Calculated properties

Task: estimate the r²SCAN result for HfAgZn (space group P-6m2).
Answer: lattice parameter along the a axis 4.557 angstrom, unit-cell edge length c 2.904 angstrom, theoretical density 11.19 g cm⁻³ and mean distance to the closest neighbouring atom 2.722 angstrom

Q: What does r²SCAN+D3(BJ) give for SbO2At (space group No. 63) (under biaxial strain of -1% in the (001) plane)?
A: The lattice parameter along the a axis is 3.789 angstrom, the lattice parameter b is 20.91 angstrom, the unit-cell edge length c is 4.012 angstrom, the theoretical density is 7.600 g cm⁻³, the mean distance to the closest neighbouring atom is 2.281 angstrom and the shortest center-to-vertex distance in the Sb coordination polyhedron is 1.929 angstrom.

Q: What does PBEsol give for calcium cyanamide (CaCN2) (space group No. 12)?
A: The lattice parameter along the a axis is 6.343 angstrom, the lattice parameter b is 3.662 angstrom, the unit-cell edge length c is 5.363 angstrom, the theoretical density is 2.325 g cm⁻³, the mean distance to the closest neighbouring atom is 1.537 angstrom and the average nearest-neighbor distance around Ca (CN = 6) is 2.445 angstrom.
Measurements on CaCN2 (trigonal, R-3m) find a density of 2.29 g/cm³ (293 K).

Task: estimate the r²SCAN result for NiAgCu3 (space group No. 160).
Answer: lattice parameter along the a axis 2.620 angstrom, unit-cell edge length c 31.56 angstrom, theoretical density 9.488 g cm⁻³ and mean distance to the closest neighbouring atom 2.519 angstrom

Task: estimate the r²SCAN result for Ga2BAs3 (space group No. 119) (under biaxial strain of +1.5% in the (001) plane).
Answer: lattice parameter along the a axis 3.831 angstrom, unit-cell edge length c 16.29 angstrom, theoretical density 5.212 g cm⁻³, mean distance to the closest neighbouring atom 2.316 angstrom, shortest center-to-vertex distance in the B coordination polyhedron 2.221 angstrom and maximum distance from B to its first-shell neighbors 2.221 angstrom

Q: What does r²SCAN+D3(BJ) give for Zr2S2SeTe (space group P3m1) (+0.5% biaxial strain in the (0001) plane)?
A: The lattice parameter along the a axis is 3.783 angstrom, the unit-cell edge length c is 12.36 angstrom, the theoretical density is 4.912 g cm⁻³, the mean distance to the closest neighbouring atom is 2.664 angstrom, the shortest center-to-vertex distance in the Zr coordination polyhedron is 2.589 angstrom and the maximum distance from Zr to its first-shell neighbors is 2.896 angstrom.

Task: estimate the r²SCAN result for Ti2CuGe (space group P4/mmm) (+0.5% biaxial strain in the (001) plane).
Answer: lattice parameter along the a axis 3.959 angstrom, unit-cell edge length c 3.762 angstrom, theoretical density 6.532 g cm⁻³, mean distance to the closest neighbouring atom 2.731 angstrom, shortest center-to-vertex distance in the Ti coordination polyhedron 2.731 angstrom and maximum distance from Ti to its first-shell neighbors 2.799 angstrom

Q: What does r²SCAN give for ZrTiNbPd (space group Cmm2)?
A: The lattice parameter along the a axis is 4.641 angstrom, the lattice parameter b is 4.642 angstrom, the unit-cell edge length c is 6.639 angstrom, the theoretical density is 7.859 g cm⁻³, the mean distance to the closest neighbouring atom is 2.819 angstrom and the average nearest-neighbor distance around Zr (CN = 14) is 3.073 angstrom.